DFT results

formula, space group, system, method, remark, result
ScSbSe2Te, Cm, -, r2SCAN+D3(BJ), -, volume 27.5 A^3/atom
(1 1 0) Al3AuY4 surface, "P4/mmm, no. 123", film thickness 12.6 Å, r2SCAN+SOC, doubtful: it includes the strain energy of another functional's geometry, surface energy γ 1.12 J/m^2